Computed values

| Crystal | Space group | Case | Method | Result |
|---|---|---|---|---|
| AlInMnSe4 | I-4 | calculated at 300 K | r2SCAN+rVV10 | lattice thermal conductivity κ_L 5.1 W m-1 K-1; phonon thermal conductivity of the isotopically pure crystal 5.2 W m-1 K-1; lattice thermal conductivity κ_L for 100 nm grains 2.7 W m-1 K-1; phonon thermal diffusivity 3.5 mm²/s; volumetric heat capacity at constant volume 1.46 MJ/(m³ K); heat-capacity-weighted anharmonic linewidth (% of frequency) 1.1 |
| Ni3O8Zn2 | C2/m | calculated at 600 K | r2SCAN+U | κ_L along a 5.8 W m-1 K-1; lattice thermal conductivity along the b axis 8.0 W m-1 K-1; κ_L along c 9.8 W m-1 K-1 |
| Hg2Cd2ZnTe5 | I-4m2 | at 300 K | r2SCAN+rVV10 | lattice thermal conductivity κ_L 0.71 W m-1 K-1; phonon thermal conductivity of the isotopically pure crystal 0.72 W m-1 K-1; lattice thermal conductivity κ_L for 100 nm grains 0.61 W m-1 K-1; phonon thermal diffusivity 0.58 mm²/s; volumetric heat capacity at constant volume 1.22 MJ/(m³ K); heat-capacity-weighted anharmonic linewidth (% of frequency) 5.4 |
| AlNiS7Sm3 | P63 | calculated at 600 K | r2SCAN | lattice thermal conductivity κ_L 1.0 W m-1 K-1; phonon thermal conductivity of the isotopically pure crystal 1.0 W m-1 K-1; lattice thermal conductivity κ_L for 100 nm grains 0.84 W m-1 K-1; phonon thermal diffusivity 0.52 mm²/s; volumetric heat capacity at constant volume 1.91 MJ/(m³ K); heat-capacity-weighted anharmonic linewidth (% of frequency) 4.6 |
| CoF6MgSr | P-31c | calculated at 300 K | r2SCAN+U | κ_L along a 4.3 W m-1 K-1; lattice thermal conductivity along the b axis 4.3 W m-1 K-1; κ_L along c 3.4 W m-1 K-1 |
| Ag2S4Tl2U | C2/m | calculated at 300 K | r2SCAN | κ_L along a 0.34 W m-1 K-1; lattice thermal conductivity along the b axis 0.58 W m-1 K-1; κ_L along c 0.41 W m-1 K-1 |
| Ga2S4Te | I4/m | calculated at 600 K | r2SCAN+rVV10 | κ_L along a 2.7 W m-1 K-1; lattice thermal conductivity along the b axis 2.7 W m-1 K-1; κ_L along c 3.9 W m-1 K-1 |
| AlIn7Sb8 | F-43m | calculated at 600 K | r2SCAN+rVV10 | lattice thermal conductivity κ_L 4.7 W m-1 K-1; phonon thermal conductivity of the isotopically pure crystal 4.7 W m-1 K-1; lattice thermal conductivity κ_L for 100 nm grains 2.3 W m-1 K-1; phonon thermal diffusivity 3.9 mm²/s; volumetric heat capacity at constant volume 1.21 MJ/(m³ K); heat-capacity-weighted anharmonic linewidth (% of frequency) 2.2 |
| Co10Ge3O16 | R-3m | calculated at 600 K | r2SCAN+U | κ_L along a 4.8 W m-1 K-1; lattice thermal conductivity along the b axis 4.8 W m-1 K-1; κ_L along c 4.9 W m-1 K-1 |
| GeSe6Si2 | C2/c | calculated at 300 K | r2SCAN+rVV10 | lattice thermal conductivity κ_L 1.8 W m-1 K-1; phonon thermal conductivity of the isotopically pure crystal 1.8 W m-1 K-1; lattice thermal conductivity κ_L for 100 nm grains 1.3 W m-1 K-1; phonon thermal diffusivity 1.2 mm²/s; volumetric heat capacity at constant volume 1.45 MJ/(m³ K); heat-capacity-weighted anharmonic linewidth (% of frequency) 1.5 |
| HgO2Sr | R-3m | calculated at 300 K | r2SCAN | κ_L along a 9.8 W m-1 K-1; lattice thermal conductivity along the b axis 9.8 W m-1 K-1; κ_L along c 16 W m-1 K-1 |
| 3R-CuO2Rh | - | calculated at 600 K | r2SCAN | κ_L along a 31 W m-1 K-1; lattice thermal conductivity along the b axis 31 W m-1 K-1; κ_L along c 31 W m-1 K-1 |